Formula  Space group  Functional  Result  observed
orthorhombic SrBi₂Ta₂O₉  Cmc2₁  r²SCAN  ρ_calc 8.66 g/cm3; energy relative to competing phases -19 meV per atom; energy of cohesion 6.02 eV per atom  density 8.785 g/cm³ (orthorhombic layered perovskite, theoretical density from lattice constants)
Ag₆MoCl₁₂  R3̄  r²SCAN  ρ_calc 4.27 g/cm3; energy relative to competing phases 6 meV per atom; energy of cohesion 2.76 eV per atom; electronic density of states at the Fermi level N(EF) 0.16 per eV per atom  -
Sb₂Se₂S  R3̄m  r2SCAN+D4  ρ_calc 5.46 g/cm3; energy relative to competing phases 25 meV per atom  -
2H-WS₂  -  optB86b-vdW  ρ_calc 7.60 g/cm3; energy relative to competing phases -894 meV per atom  density 7.73 g/cm³
Ti3NiAl2N  Fd-3m  r²SCAN  ρ_calc 4.95 g/cm3; energy relative to competing phases -54 meV per atom; energy of cohesion 5.42 eV per atom; electronic density of states at the Fermi level N(EF) 0.30 per eV per atom  -
BaAg₃Al₂  Cmcm  r2SCAN+rVV10  ρ_calc 6.47 g/cm3; energy relative to competing phases -13 meV per atom; energy of cohesion 3.48 eV per atom; electronic density of states at the Fermi level N(EF) 0.45 per eV per atom  -
rock-salt TmP  -  r²SCAN  ρ_calc 7.66 g/cm3; energy relative to competing phases -282 meV per atom; electronic density of states at the Fermi level N(EF) 0.08 per eV per atom  density 7.669 g/cm³ (X-ray)
K₄OsO₅  C2  r²SCAN  ρ_calc 3.90 g/cm3; energy relative to competing phases 24 meV per atom; energy of cohesion 4.12 eV per atom  -